When Ba2RuSnO6 in P4/mmm (-0.5% biaxial strain in the (001) plane) is calculated with GGA-PBEsol (remark: doubtful), the spin polarisation of the electronic states near the Fermi level is 6.86 % and the largest atomic spin magnetic moment is 0.157 μB. We ran PET-MAD-S 1.6 (machine-learned potential) on ilmenite-type magnesium metastannate in No. 148 and found that its Hill-averaged shear modulus G_H is 86.86 GPa, its Hill Young's modulus E_H is 220.4 GPa, its C11 is 307.0 GPa, its C12 is 128.0 GPa, its C13 is 80.79 GPa and its C33 is 252.3 GPa. When In4GaB3N8 in P3m1 is calculated with r²SCAN, the volume is 11.4 Å³ per atom. We ran RPBE on Zr2NTe in Pmm2 and found that its D(E) averaged from about 0.2 eV below to about 0.2 eV above E_F is 0.591 states/eV per atom. When Lu2NbO8Ta in No. 3 (ε_biax = +2.4% in the (010) plane, all other strains zero) is calculated with GGA-PBE, the average of the two in-plane principal stresses (tension taken as positive) is 8.620 GPa. We ran GGA-PBE on MnNi2O3 in No. 164 (fixed CuNi2O3 cell) and found that its net spin moment is 1.24 μB per atom. When HfSi3Ti2 in No. 65 is calculated with LAK (remark: doubtful: it includes the strain energy of another functional's geometry), the E_form is -0.35 eV/atom. We ran PBE0@PBE on ordered In0.75Al0.25N in No. 6 (under biaxial strain of +0.75% in the (100) plane) and found that its computed smallest valence-to-conduction band gap at the same k-point is 1.967 eV. We ran MACE-MPA-0 (machine-learned potential) on AuInSb2 in No. 156 and found that its Hill-averaged shear modulus G_H is 9.84 GPa, its Hill Young's modulus E_H is 27.52 GPa, its C11 is 68.62 GPa, its C12 is 38.91 GPa, its C13 is 32.27 GPa and its C33 is 62.61 GPa. When a sheet of PtS2 is calculated with HSE, the EA is 4.34 eV. When indium nitride is calculated with LDA, the lowest Γ-point phonon frequency excluding acoustic modes (imaginary reported as negative) is 85.23 cm-1. We ran PET-OMAD-S+D3(BJ) (machine-learned potential) on Al6As6GaSb in No. 44 and found that its bulk modulus B is 69 GPa.